Nb2Ge3C5 (R3m) by revPBE => V/N 13.6 Å^3/atom
HfC (P63/mmc) by DFT-PBEsol => average DOS within approximately ±0.2 eV of the Fermi level 0.086 states/eV per atom, polycrystalline shear modulus in the Voigt-Reuss-Hill approximation 75.08 GPa, VRH-averaged elastic modulus E 200.1 GPa, ΔE relative to the B1 phase 323.8 meV/atom; vs observed: HfC (Fm-3m): shear modulus = 179 GPa (ceramic, 298 K, self-bonded sintered compact), Young's modulus = 460 GPa
Mo2Cr2CN3 (P-6m2), P-6m2 order with 20% unlike pairs by DFT (r2SCAN) => average DOS within approximately ±0.4 eV of the Fermi level 0.482 states/eV per atom
hawleyite (CdS) by HSE06@PBE => theoretical band gap 1.98 eV; vs observed: band gap = 2.4 eV (sphalerite)
zincblende SiC, +1% uniaxial strain along [110] by DFT-PBEsol => electron effective mass 0.29 m_0; vs observed: unstrained SiC (3C, F-43m): electron mass = 0.32 m_e (conductivity)
PbZn4Se5 (I4/mmm), at 6 GPa by DFT-PBEsol => lattice parameter along the a axis 3.814 angstrom, c-axis length 26.32 angstrom, crystal density 7.489 g cm⁻³, mean distance to the closest neighbouring atom 2.548 angstrom, shortest Se–X distance (X in the first shell) 2.500 angstrom, longest center-to-vertex distance in the Se coordination polyhedron 2.832 angstrom
Ruddlesden–Popper Li2SrNb2O7 (Cmcm) by HSE06@PBE => theoretical min. direct gap 3.720 eV
Al3GaO6 (R3), +2% biaxial strain in the (0001) plane by PET-OMat-S (machine-learned potential) => V/N 9.3 Å^3/atom
GaTe, 2D sheet by PBEsol+D3 => valence band maximum below the vacuum level 5.22 eV
TiGeSi (F222), -0.5% biaxial strain in the (001) plane by DFT-PBEsol => V/N 14.5 Å^3/atom
Bi3Te2Se (P3m1) by PET-MAD-S 1.6+D3(BJ) (machine-learned potential) => polycrystalline shear modulus in the Voigt-Reuss-Hill approximation 15.81 GPa, VRH-averaged elastic modulus E 40.61 GPa, elastic stiffness constant C11 63.56 GPa, elastic stiffness constant C12 21.27 GPa, elastic stiffness constant C13 23.57 GPa, elastic stiffness constant C33 32.98 GPa
CdCl2, 2D sheet by PBE+D3(BJ) => valence band maximum below the vacuum level 7.99 eV